hexagonal ZnO (P63mc) with Zr substituting for 2.78% of the Zn atoms (1.2×10²¹ cm⁻³), periodic neutral impurities, r2SCAN lattice of the undoped host, spin-orbit coupling neglected / TASK on r2SCAN geometries (remark: not checked against measurements) / E_F relative to the CB edge (undoped host, rigid bands, equal number of added electrons): 1.615 eV / g(E_F) of the undoped host in the rigid-band model at equal electron concentration: 3e+21 per eV per cm³
hexagonal ZnO (P63mc) with F substituting for 2.78% of the O atoms (1.2×10²¹ cm⁻³), periodic neutral impurities, r2SCAN lattice of the undoped host, spin-orbit coupling neglected / TASK on r2SCAN geometries (remark: not checked against measurements) / Fermi level referenced to the CBM in the charged, jellium-compensated undoped cell with as many conduction electrons: 1.150 eV
InAs (F-43m) with S on 1.56% of the As sites (2.8×10²⁰ cm⁻³), periodic array of neutral dopants, at the undoped r2SCAN+rVV10 lattice, no spin-orbit coupling / r2SCAN (remark: not checked against measurements; the sampled k-points may miss some valleys) / E_F − E_C: 1.205 eV
Si3Ge (P-4m2) with a substitutional As concentration of 7.5×10²⁰/cm³ (2.08% of Si lattice sites), ordered alloy, periodic array of neutral dopants, site beside 2 Si and 2 Ge, at the undoped r2SCAN lattice, site symmetry mm2, no spin-orbit coupling / r2SCAN (remark: not checked against measurements; another form is close in energy, and other methods may prefer it; the sampled k-points may miss some valleys) / E_F − E_C: 0.368 eV
heavily arsenic-doped 3C-SiC (F-43m, doping concentration 1.5×10²¹ cm⁻³, 3.12% Si-site substitution), periodic neutral impurities, r2SCAN lattice of the undoped host, spin-orbit coupling neglected / r2SCAN (remark: not checked against measurements) / E_F relative to the CB edge (undoped host, rigid bands, equal number of added electrons): 0.643 eV / g(E_F) of the undoped host in the rigid-band model at equal electron concentration: 4e+21 per eV per cm³
chlorine-doped In2O3 (Ia-3) containing 9.5×10²⁰ cm⁻³ of substitutional Cl_O (2.08% of that sublattice), periodic neutral impurities, r2SCAN lattice of the undoped host, spin-orbit coupling neglected / TASK on r2SCAN geometries (remark: not checked against measurements) / Fermi level referenced to the CBM in the charged, jellium-compensated undoped cell with as many conduction electrons: 1.119 eV
3C-SiC (F-43m) with Sb on 6.25% of the Si sites (3.0×10²¹ cm⁻³), periodic array of neutral dopants, at the undoped r2SCAN lattice, no spin-orbit coupling / TASK on r2SCAN geometries (remark: not checked against measurements) / Fermi level referenced to the CBM in the charged, jellium-compensated undoped cell with as many conduction electrons: 1.040 eV
heavily nitrogen-doped 3C-SiC (F-43m, doping concentration 3.0×10²¹ cm⁻³, 6.25% C-site substitution), periodic neutral impurities, r2SCAN lattice of the undoped host, spin-orbit coupling neglected / r2SCAN (remark: not checked against measurements) / Fermi level referenced to the CBM in the charged, jellium-compensated undoped cell with as many conduction electrons: 0.963 eV
R3m InGaZnO4 with 11.1% of the Ga atoms replaced by Ta (1.4×10²¹ cm⁻³), crystalline, separate Ga and Zn layers, periodic dopants (q = 0), undoped r2SCAN cell, w/o SOC / r2SCAN (remark: not checked against measurements) / E_F − E_C: 1.800 eV
hexagonal ZnO (P63mc) with Sc substituting for 6.25% of the Zn atoms (2.6×10²¹ cm⁻³), periodic neutral impurities, r2SCAN lattice of the undoped host, spin-orbit coupling neglected / LAK on r2SCAN geometries (remark: not checked against measurements) / Fermi level referenced to the CBM in the charged, jellium-compensated undoped cell with as many conduction electrons: 1.746 eV
heavily bismuth-doped 3C-SiC (F-43m, doping concentration 1.5×10²¹ cm⁻³, 3.12% C-site substitution), periodic neutral impurities, r2SCAN lattice of the undoped host, spin-orbit coupling neglected / TASK on r2SCAN geometries (remark: not checked against measurements) / Fermi level referenced to the CBM in the charged, jellium-compensated undoped cell with as many conduction electrons: 0.691 eV
Ta-substituted SnO2 (P42/mnm, Sn-site dopant fraction x = 6.25%, N_Ta = 1.7×10²¹ cm⁻³), periodic neutral impurities, r2SCAN lattice of the undoped host, spin-orbit coupling neglected / HSE06 on r2SCAN geometries (remark: not checked against measurements) / E_F relative to the CB edge (undoped host, rigid bands, equal number of added electrons): 1.620 eV / g(E_F) of the undoped host in the rigid-band model at equal electron concentration: 2.1e+21 per eV per cm³